DFT results

- MgZrSn [P4/nmm]: r2SCAN meta-GGA volume 22.2 Å³ per atom